Simulation summary

crystal	symmetry	functional	calculated energy gap [eV]
Al3B3N5P	Amm2	rev-vdW-DF2	1.06